{"compound": "calcium metagermanate wollastonite", "space_group": "P1̄, No. 2", "system": "+2.4% (001) biaxial strain, out-of-plane dimension fixed", "method": "r2SCAN meta-GGA", "mean distance to the nearest neighbour [Å]": 1.873, "shortest distance from Ge to its first shell of neighbours [Å]": 1.716, "longest distance from Ge to its first shell of neighbours [Å]": 1.812}
{"compound": "Ge₂Mg₂STe₃", "space_group": "P4/mmm, No. 123", "method": "vdW-DF2", "formation energy [eV per atom]": -0.5}
{"compound": "CuSnBi", "space_group": "R3̄m, No. 166", "system": "at the lattice parameters of NiSnBi", "method": "rVV10", "density of states within about 0.2 eV of the Fermi level [states/eV per atom]": 0.442}
{"compound": "CsKMgPb", "space_group": "P2₁/m, No. 11", "method": "DFT (PBEsol)", "remark": "doubtful: the gap is so narrow that the bands may be crossed or inverted", "calculated smallest direct gap [eV]": 0.229}
{"compound": "Pt₄Ni₅", "space_group": "I4/mmm, No. 139", "method": "r2SCAN meta-GGA", "remark": "doubtful: it includes the strain energy of another functional's geometry", "formation energy [eV per atom]": -0.1}
{"compound": "Ni₈Sb₂P", "space_group": "C2/m, No. 12", "method": "r2SCAN meta-GGA", "formation energy [eV per atom]": -0.2}
{"compound": "B2 indium monotelluride", "system": "at 6 GPa", "method": "r2SCAN meta-GGA", "density of states within about 0.2 eV of the Fermi level [states/eV per atom]": 0.549, "mean Fermi velocity [10⁵ m/s]": 8.050}
{"compound": "PtRuNiSi3", "space_group": "Pm", "method": "r2SCAN meta-GGA", "volume [Å³ per atom]": 13}
{"compound": "Mg3HgS2Se2", "space_group": "R3m", "method": "DFT (PBEsol)", "volume [Å³ per atom]": 25}
{"compound": "SrVFeP2", "space_group": "I-4m2", "method": "DFT-LDA", "net magnetic moment [μB per atom]": 0.2}
{"compound": "LuGaSn2", "space_group": "P4/nmm", "method": "HSE06 hybrid DFT", "remark": "doubtful: it includes the strain energy of another functional's geometry", "formation energy [eV per atom]": -0.4}
{"compound": "NaK3ZrSe2S2", "space_group": "Cmm2", "method": "r2SCAN meta-GGA", "median energy of the optical transitions [eV]": 6.044}
{"compound": "ErZrBi", "space_group": "P4/nmm, No. 129", "system": "at 1.5 GPa", "method": "HSE06 hybrid DFT", "spin polarisation near the Fermi level [%]": -78.13, "largest spin moment on one atom [μB]": 2.264}
{"compound": "gamma-trititanium pentoxide", "space_group": "C2/c, No. 15", "system": "uniaxial strain ε = -3.6% along [100]", "method": "r2SCAN-L", "density of states within about 0.4 eV of the Fermi level [states/eV per atom]": 0.689}
{"compound": "CaTiGe₂O₇", "space_group": "C2, No. 5", "system": "+1% (001) biaxial strain, out-of-plane dimension fixed", "method": "rigid-ion Morse (force field)", "energy relative to the unstrained cell [meV/atom]": 2.418, "mean in-plane stress, positive in tension [GPa]": 3.009}
{"compound": "In₂SbTe₃", "space_group": "P3̄m1, No. 164", "method": "r2SCAN+rVV10", "volume [Å³ per atom]": 31}
{"compound": "Ta2Co2AlAs", "space_group": "I-42d", "method": "HSE06 hybrid DFT", "density [g/cm³]": 10.71, "mean distance to the nearest neighbour [Å]": 2.438, "lattice constant a [Å]": 5.641, "lattice constant c [Å]": 11.34, "mean distance from the As site to its 4 nearest neighbours [Å]": 2.421}
{"compound": "In2Al2SbAs3", "space_group": "P3m1", "method": "MACE-MPA-0 (machine-learned potential)", "lowest optical phonon at the zone centre (negative if imaginary) [cm⁻¹]": 39.10}
{"compound": "YPdAl5", "space_group": "P4/mmm", "system": "-0.5% uniaxial strain along [100]", "method": "v2-sregTM", "density of states within about 0.2 eV of the Fermi level [states/eV per atom]": 0.311}
{"compound": "Au₁₅AgSn₄", "space_group": "P4/mmm, No. 123", "method": "HSE06 hybrid DFT", "volume [Å³ per atom]": 19}
{"compound": "NiMoCl₆", "space_group": "R3̄, No. 148", "method": "SOGGA", "density of states within about 0.2 eV of the Fermi level [states/eV per atom]": 0.439, "largest spin moment on one atom [μB]": 1.204}
{"compound": "SrTe3", "space_group": "P-421m", "method": "AM05", "remark": "doubtful: this method may have relaxed the cell to another structure than the given one", "hole mass (harmonic mean over directions) [m_e]": 0.215, "shear modulus (Hill average) [GPa]": 24.51, "Young's modulus (Hill average) [GPa]": 56.93, "elastic constant C11 [GPa]": 45.02, "elastic constant C12 [GPa]": 20.40}
{"compound": "In₇NAs₆", "space_group": "R3m, No. 160", "system": "at the lattice parameters of In₇NP₆", "method": "r2SCAN meta-GGA", "mean distance to the nearest neighbour [Å]": 2.469, "mean distance from the As site to its 4 nearest neighbours [Å]": 2.540}
{"compound": "YIr₂In", "space_group": "P6₃/mmc, No. 194", "method": "r2SCAN meta-GGA", "lattice constant a [Å]": 4.539, "lattice constant c [Å]": 8.888, "density [g/cm³]": 12.32, "mean distance to the nearest neighbour [Å]": 2.686, "shortest distance from Ir to its first shell of neighbours [Å]": 2.523, "longest distance from Ir to its first shell of neighbours [Å]": 3.249}
{"compound": "Al₂Ti₂O₇", "space_group": "C2/m, No. 12", "method": "DFT (PBEsol)", "lowest optical phonon at the zone centre (negative if imaginary) [cm⁻¹]": -154.7}
{"compound": "3R-niobium disulfide", "space_group": "R3m, No. 160", "system": "at 4 GPa", "method": "r2SCAN+D3(BJ)", "density of states within about 0.2 eV of the Fermi level [states/eV per atom]": 0.886, "mean Fermi velocity [10⁵ m/s]": 2.440}
{"compound": "Ti₆Ga₂Se", "space_group": "Fm3̄m, No. 225", "method": "r2SCAN meta-GGA", "formation energy [eV per atom]": -0.4}
{"compound": "Ca₂ZrTiO₆", "space_group": "P4/mmm, No. 123", "method": "AM05+U", "volume [Å³ per atom]": 13}
{"compound": "K₃VTe₄", "space_group": "I4̄3m, No. 217", "method": "r2SCAN meta-GGA", "hole mass (harmonic mean over directions) [m_e]": 0.650, "elastic constant C11 [GPa]": 28.76, "elastic constant C12 [GPa]": 6.31, "elastic constant C44 [GPa]": -2.01}
{"compound": "Ba₂PtCu", "space_group": "R3m, No. 160", "system": "(0001)-plane biaxial strain: -1.5%", "method": "DFT (PBEsol)", "volume [Å³ per atom]": 34}
{"compound": "MgPd₅AlGa", "space_group": "I4mm, No. 107", "method": "SCAN", "density of states within about 0.2 eV of the Fermi level [states/eV per atom]": 0.333}
{"compound": "C10H5ClO3", "space_group": "P-1", "system": "at 6 GPa", "method": "HSE06+D3(BJ)", "calculated band gap [eV]": 3.6}